When Ag2Pb (Fm-3m) is calculated with DFT (r2SCAN) (remark: without LO-TO splitting), the top zone-centre optical mode is 119 cm⁻¹.